compound	symmetry	method	mean distance from the Ta site to its 8 nearest neighbours [Å]
Nb5Ta	C2/m, #12	DFT-r2SCAN	2.868